Computed values

r2SCAN gives CuPSe₂Tl₂ (space group I4̄m2, no. 119) a heat of formation of -0.15 eV per atom.
rMS-RPBEl predicts that Ti2IrB2 (space group P4/mbm) has a heat of formation of -0.98 eV per atom.
PBEsol gives In2Al4P3Sb3 (space group P3m1) a heat of formation of -0.21 eV per atom.
LDA predicts that AsBa₂LuO₆ (space group Fm3̄m, no. 225) (remark: doubtful: it includes the strain energy of another functional's geometry) has a heat of formation of -3.03 eV per atom.
LDA predicts that Ba₂HfO₆Pd (space group Fm3̄m, no. 225) (remark: doubtful: it includes the strain energy of another functional's geometry) has a heat of formation of -2.77 eV per atom.
HSE06 predicts that Mn₃V₂ (space group I4/mmm, no. 139) (remark: doubtful: a missing or small moment may come from starting with too little spin, or none) has a heat of formation of 0.80 eV per atom.
BEEF-vdW gives Pb3SnTe4 (space group Cmmm) a heat of formation of -0.39 eV per atom.
MACE-MPA-0 (machine-learned potential) predicts that AgAl₂ISe₃ (space group Cm, no. 8) has a heat of formation of -0.72 eV per atom.
SevenNet-l3i5 (machine-learned potential) predicts that Al₂AuPdTa₂ (space group C2/m, no. 12) has a heat of formation of -0.36 eV per atom.
PBEsol gives PtSbSe (space group Pmn2₁, no. 31) a heat of formation of -0.42 eV per atom.
PBEsol gives GeNb₂SnZr₂ (space group Cmcm, no. 63) a heat of formation of -0.58 eV per atom.
HSE06 gives RbCu3OSe (space group P3m1) a heat of formation of -0.65 eV per atom.